{"compound": "Ir(111) with adsorbed cyclo-CCCHCHCHCH", "method": "optB88-vdW//rev-vdW-DF2", "remark": "the same calculation in rev-vdW-DF2 missed its lab check", "formation energy relative to CH₄(g) and H₂(g) [eV]": 5.89}
{"compound": "F occupying the oxygen site in underdense a-InGaZnO₄ (ρ = 4.75 g cm⁻³)", "system": "oxygen position formerly bound to gallium (1.83 Å) and indium (2.10, 2.21 Å), electron chemical potential at the CBM, atomic references ½F₂ and ½O₂", "method": "HSE06 (relaxed in HSE06)", "remark": "a learned potential made the glass; not checked against measurements; one site in one model; includes a lasting rearrangement of the glass", "formation energy in charge state -1 [eV]": -0.05}
{"compound": "CH₃CH₂CH₂CH/Mo(110)", "method": "optB88-vdW//rev-vdW-DF2", "remark": "the same calculation in rev-vdW-DF2 missed its lab check", "formation energy relative to CH₄(g) and H₂(g) [eV]": 1.79}
{"compound": "Ta(CH₃)₂(NH₂)Cl₂ on N-terminated ε-TaN(101̄1)", "method": "RPBE//rev-vdW-DF2", "remark": "the same calculation in rev-vdW-DF2 missed its lab check; some starts fell apart, so it may be short-lived", "formation energy relative to Ta(s), CH₄(g), HCl(g), NH₃(g) and H₂(g) [eV]": -2.31}
{"compound": "WHO₂Cl/W(110)", "method": "rev-vdW-DF2", "remark": "this method missed its lab check; some starts fell apart, so it may be short-lived", "formation energy relative to W(s), HCl(g), H₂O(g) and H₂(g) [eV]": -3.84}
{"compound": "atomic H adsorbed on Ru(0001) precovered with 2.9 tmm per nm²", "system": "1.02 nm² cell, tmm: trimethylenemethane", "method": "r2SCAN+rVV10//rev-vdW-DF2", "remark": "the same calculation in rev-vdW-DF2 missed its lab check on clean surfaces", "energy of formation from H₂(g) [eV]": -0.53, "adsorption energy difference from the bare surface (positive if weaker) [eV]": 0.20}
{"compound": "CH₃C(O)CHC(CH₂)O/Rh(211)", "method": "RPBE//rev-vdW-DF2", "remark": "the same calculation in rev-vdW-DF2 missed its lab check", "reaction energy to form it from the gases CH₄, H₂O and H₂ [eV]": 6.31}
{"compound": "NiCp adsorbed on Ni/Si-terminated NiSi(111)", "method": "optB88-vdW//rev-vdW-DF2", "remark": "the same calculation in rev-vdW-DF2 missed its lab check", "formation energy referenced to solid Ni and gas-phase CH₄ and H₂ [eV]": 4.07}
{"compound": "Mo/N-terminated β-Mo₂N(001) with adsorbed Mo(HCl)(NH₂)Cl₂", "method": "RPBE//rev-vdW-DF2", "remark": "the same calculation in rev-vdW-DF2 missed its lab check; some starts fell apart, so it may be short-lived", "formation energy relative to Mo(s), HCl(g), NH₃(g) and H₂(g) [eV]": -2.52}
{"compound": "O interstitial in amorphous In₂O₃", "system": "at a site where it rests at charge 0 as a peroxide ion, with O bonded to In at 2.16 Å, In at 2.22 Å, and O bonded to In at 2.11 Å, In at 2.33 Å, In at 2.53 Å, Fermi level at the conduction band minimum, against ½O2", "method": "HSE06 (relaxed in HSE06)", "remark": "a learned potential made the glass; not checked against measurements, and a related check on crystals missed; one site in one model", "formation energy in charge state 0 [eV]": 0.81, "formation energy in charge state -1 [eV]": 0.85, "formation energy in charge state -2 [eV]": 0.17}
{"compound": "O vacancy near the interface of a HfO₂ and SiO₂ bilayer on Si(001), HfO₂ outermost", "system": "2.1 Å into the amorphous SiO2 from interface 2, the first interface of SiO2 with HfO2, at a site bonded to 2 Si, Fermi level at the VBM of Si, against O2 molecules", "method": "HSE06", "remark": "one site in one model; includes a wider rearrangement of the stack; not checked against measurements", "defect formation energy in charge state +2 [eV]": 5.39}
{"compound": "SiH₂Cl on the mixed cobalt/silicon-terminated CoSi (100) surface", "method": "rev-vdW-DF2", "remark": "this method missed its lab check", "reaction energy to form it from the gases SiH₄, HCl and H₂ [eV]": -2.28}
{"compound": "SiI2N(C(CH3)(NCH3))(CH3) adsorbed on Sc/Si-terminated ScSi(010) (axes c < a < b)", "method": "rev-vdW-DF2", "remark": "this method missed its lab check; the program warned about an electronic state; some starts fell apart, so it may be short-lived", "formation energy relative to CH₄(g), NH₃(g), SiH₄(g), HI(g) and H₂(g) [eV]": 0.14}
{"compound": "Cu(vtms) adsorbed on Al-terminated θ-CuAl2(001)", "system": "vtms: vinyltrimethylsilane, SiC5H12", "method": "RPBE//rev-vdW-DF2", "remark": "the same calculation in rev-vdW-DF2 missed its lab check", "formation energy relative to Cu(s), CH₄(g), SiH₄(g) and H₂(g) [eV]": 3.49}
{"compound": "CCCCC on the mixed aluminum/cobalt-terminated CoAl (110) surface", "method": "RPBE//rev-vdW-DF2", "remark": "the same calculation in rev-vdW-DF2 missed its lab check", "formation energy relative to CH₄(g) and H₂(g) [eV]": 9.91}
{"compound": "F_i in a-In-Zn-O (In:Zn = 2:1)", "system": "site of a twofold-coordinated fluoride anion at charge -1, F–In distances of 2.15 and 2.29 Å, Fermi energy at the conduction band edge, with respect to ½F₂", "method": "HSE06", "remark": "a learned potential made the glass; not checked against measurements; one site in one model", "formation energy in charge state -1 [eV]": -3.20}
{"compound": "Cl_i in a-In-Ga-O (In:Ga = 1:1)", "system": "at a site where it rests at charge -1 as a chloride ion, with Cl bonded to Ga at 2.40 Å, Ga at 2.57 Å, In at 2.60 Å, Fermi level at the conduction band minimum, against ½Cl2", "method": "HISS", "remark": "a learned potential made the glass; not checked against measurements; one site in one model", "formation energy in charge state -1 [eV]": -1.11}
{"compound": "interstitial H in amorphous In-Zn oxide (In:Zn = 1:3)", "system": "mean over 14 sites with 2 Zn around the site, Fermi level at the conduction band minimum, against ½H2", "method": "HSE06", "remark": "a learned potential made the glass; not checked against measurements; some of its traps are shallow in r2SCAN, and may ionise in a larger cell", "formation energy in charge state -1 (hydride configurations only for charge -1) [eV]": 1.40}
{"compound": "atomic Si adsorbed on Si-terminated C54-TiSi2(111) precovered with 8.8 Si per nm²", "system": "1.36 nm² surface supercell", "method": "rev-vdW-DF2", "remark": "this method missed its lab check on clean surfaces", "formation energy relative to SiH₄(g) and H₂(g) [eV]": 0.36}
{"compound": "COOH adsorbate on IrSi(011) with Si termination, indexed with axes b < a < c", "method": "RPBE//rev-vdW-DF2", "remark": "the same calculation in rev-vdW-DF2 missed its lab check", "reaction energy to form it from the gases H₂O, CH₄ and H₂ [eV]": 1.59}
{"compound": "H2O/2OH defect from one additional water molecule in amorphous In-Ga-Zn-O (cation composition 2:1:3)", "system": "at a site beside a void where it rests at charge 0 as two hydroxyls, with O bonded to Zn at 2.03 Å, Zn at 2.23 Å, In at 2.27 Å, and O bonded to Ga at 1.89 Å, Zn at 1.99 Å, Zn at 2.20 Å, Fermi level at the conduction band minimum, against water vapour", "method": "HISS", "remark": "a learned potential made the glass; not checked against measurements, and a related check on crystals missed; without dispersion; one site in one model; includes a lasting rearrangement of the glass", "formation energy in charge state 0 [eV]": -1.70}
{"compound": "an O vacancy near the interface of amorphous Al2O3 on amorphous InGa3Zn2O8", "system": "5.0 Å into the amorphous InGa3Zn2O8 from interface 2, at a site bonded to 2 Ga + 2 Zn, Fermi level at the VBM of amorphous InGa3Zn2O8, against O2 molecules", "method": "HISS", "remark": "one site in one model; not checked against measurements", "defect formation energy in charge state +1 [eV]": 1.31, "defect formation energy in charge state 0 [eV]": 4.20}
{"compound": "atomic H adsorbed on Si-terminated tetragonal MoSi2(112) precovered with 9.7 H per nm²", "system": "1.24 nm² surface supercell", "method": "r2SCAN+rVV10//rev-vdW-DF2", "remark": "the same calculation in rev-vdW-DF2 missed its lab check on clean surfaces; the surface itself rearranges", "energy of formation from H₂(g) [eV]": -0.05, "adsorption energy difference from the bare surface (positive if weaker) [eV]": 0.57}
{"compound": "interstitial H near the GeO₂/Ge(001) interface", "system": "6.3 Å into the Ge from interface 1, bonded to 2 Ge at charge +1, bonded to 1 Ge at charge -1, Fermi level at the VBM of Ge, against H2 molecules", "method": "r2SCAN", "remark": "one site in one model; not checked against measurements", "defect formation energy in charge state +1 [eV]": 1.38, "defect formation energy in charge state 0 [eV]": 1.67}
{"compound": "O_i in a-Ga-Zn-O (Ga:Zn = 2:1)", "system": "at a site where it rests at charge 0 as a peroxide ion, with O bonded to Ga at 1.94 Å, Ga at 1.96 Å, and O bonded to Ga at 1.89 Å, Zn at 2.33 Å, Fermi level at the conduction band minimum, against ½O2", "method": "HSE06 (relaxed in HSE06)", "remark": "a learned potential made the glass; not checked against measurements, and a related check on crystals missed; one site in one model", "formation energy in charge state 0 [eV]": 1.00, "formation energy in charge state -1 [eV]": -0.73, "formation energy in charge state -2 [eV]": -2.43}
{"compound": "BI₂/Cu(111)", "method": "rev-vdW-DF2", "remark": "this method missed its lab check; some starts fell apart, so it may be short-lived", "reaction energy to form it from the gases HI, BH₃ and H₂ [eV]": -2.28}
{"compound": "Al(N(CH3)2) adsorbed on Al/Ni-terminated NiAl(110) precovered with 6.4 O per nm²", "system": "0.94 nm² surface supercell", "method": "r2SCAN+rVV10//rev-vdW-DF2", "remark": "the same calculation in rev-vdW-DF2 missed its lab check on clean surfaces; the search may have missed a lower arrangement of the layer", "formation energy relative to Al(s), CH₄(g), NH₃(g) and H₂(g) [eV]": 0.05, "adsorption energy difference from the bare surface (positive if weaker) [eV]": -0.70}
{"compound": "N₂_i molecule in a-In-Ga-Zn-O at an In:Ga:Zn atomic ratio of 10:1:1", "system": "located by a void, where at net charge 0 it sits as N₂ in molecular form, one N free of metal bonds and the other forming a 2.32 Å Zn–N bond, electron chemical potential at the CBM, referred to gaseous N₂", "method": "HISS", "remark": "a learned potential made the glass; not checked against measurements; without dispersion; one site in one model", "formation energy in charge state 0 [eV]": 1.90}
{"compound": "H2O/2OH defect from one additional water molecule in amorphous In-Ga-Zn-O (cation composition 3:1:1)", "system": "at a site beside a void where it rests at charge 0 as a whole molecule, with O bonded to In at 2.33 Å, In at 2.59 Å, Fermi level at the conduction band minimum, against water vapour", "method": "r2SCAN", "remark": "a learned potential made the glass; not checked against measurements, and a related check on crystals missed; without dispersion; one site in one model", "formation energy in charge state 0 [eV]": -0.80}
{"compound": "interstitial C near the interface of SiO2 on the polar faces of 4H-SiC", "system": "1.0 Å into the amorphous SiO2 from interface 1, the Si face, (0001), of 4H-SiC against SiO2, bonded to 1 H + 1 O + 1 Si at charge +2, bonded to 1 O + 3 Si at charge -2, Fermi level at the VBM of 4H-SiC, against graphite", "method": "HSE06", "remark": "one site in one model; includes a wider rearrangement of the stack; not checked against measurements", "defect formation energy in charge state -1 [eV]": 7.25}
{"compound": "nitrogen substituting for oxygen in amorphous gallium zinc oxide with Ga:Zn = 1:5", "system": "site: O, original coordination: 2 Ga (1.80, 1.82 Å) + 1 Zn (1.96 Å), Fermi level: CBM, reference states: ½N₂ and ½O₂", "method": "HSE06", "remark": "a learned potential made the glass; not checked against measurements, and a related check on crystals missed; one site in one model; includes a lasting rearrangement of the glass", "formation energy in charge state +1 [eV]": 6.29}
{"compound": "O_i in a-In-Ga-O (In:Ga = 1:5)", "system": "at a site where it rests at charge 0 as a peroxide ion, with O bonded to Ga at 1.88 Å, In at 2.13 Å, and O bonded to Ga at 1.86 Å, Fermi level at the conduction band minimum, against ½O2", "method": "HSE06", "remark": "a learned potential made the glass; not checked against measurements, and a related check on crystals missed; one site in one model; includes a lasting rearrangement of the glass", "formation energy in charge state -2 [eV]": -1.61}